First-principles data

| Formula | Space group | Method | Debye temperature (elastic) [K] |
|---|---|---|---|
| Cd₄MgS₅ | I4̄m2, #119 | PBEsol | 233.8 |
| OsCs₂O₂F₄ | C2/m, #12 | PBEsol | 170.1 |
| RhMoTa₂ | P4/mmm, #123 | HSE06 | 329.9 |
| HfGe₂Si₃N₈ | R3̄m, #166 | PBEsol | 790.0 |
| Al₃GaN₄ | I4̄2m, #121 | PBEsol | 806.1 |
| ZnCu₂SiSSe₃ | Cm, #8 | PBE0 | 308.4 |
| Zn₂KRbSb₂ | P3̄m1, #164 | PBEsol | 218.5 |
| TaNb3AsSb3 | Pmm2 | PBEsol | 329.6 |